Computed values

We ran r2SCAN meta-GGA on NpCd₂MgO₆ in P2₁/c and found that its atomic volume is 12.3 Å³ per atom.
We ran r2SCAN+rVV10 on Ca₂CsBr₅ in Immm and found that its atomic volume is 32.1 Å³ per atom.
We ran r2SCAN+U on Mn₂MgAsO₄ in C2/c and found that its atomic volume is 11.6 Å³ per atom.
When Cs2AgEuCl6 in Fm-3m is calculated with r2SCAN+rVV10, the atomic volume is 30.5 Å³ per atom.
When Ba2Ag3In4Ga in P-4m2 is calculated with r2SCAN meta-GGA, the atomic volume is 26.8 Å³ per atom.
We ran r2SCAN+rVV10 on PtBa₅As₂O in Cmc2₁ and found that its atomic volume is 32.1 Å³ per atom.
We ran r2SCAN meta-GGA on Zr2Ir5Al in Pbam and found that its atomic volume is 15.6 Å³ per atom.
When Ca4Zn3F14 in P-62m is calculated with r2SCAN meta-GGA, the atomic volume is 11.9 Å³ per atom.